First-principles data

1. tetragonal MgNi6Ga in P4/mmm: TASK density of states within about 0.2 eV of the Fermi level 0.686 states/eV per atom, spin polarisation near the Fermi level -71.06 %, largest spin moment on one atom 0.464 μB
2. orthorhombic Ag3NbS2Se2 in Cmm2: r²SCAN computed smallest direct gap 2.046 eV
3. Ag6In2SnSb in P-6m2: GGA-PBEsol density of states within about 0.2 eV of the Fermi level 0.370 states/eV per atom
4. tetragonal BaYFe2O5 in P4/mmm: GGA-PBEsol (remark: not the ground state) density of states within about 0.2 eV of the Fermi level 0.394 states/eV per atom, spin polarisation near the Fermi level -36.15 %, largest spin moment on one atom 2.889 μB
5. trigonal NaAlW2O8 (sodium aluminum tungstate) in P-3m1: PBEsol0 onset of strong absorption (10 per μm) 7.139 eV, reflectance at 589 nm 8.243 %, refractive index at 589 nm 1.806, extinction coefficient at 589 nm 0.000, refractive index at 193 nm 2.244, extinction coefficient at 193 nm 0.000; vs lab value: NaAlW2O8 (orthorhombic): refractive index 1.702 (at 589 nm, greatest principal value)
6. tetragonal BaMg2LaFe in P4/mmm, biaxially strained by +2% in the (001) plane: AM05 density of states within about 0.2 eV of the Fermi level 0.904 states/eV per atom
7. BaCo2Si in Pmmn: r²SCAN formation energy -0.25 eV/atom
8. orthorhombic W5Ag3 in Cmm2: MS0 (remark: doubtful: it includes the strain energy of another functional's geometry) formation energy 0.35 eV/atom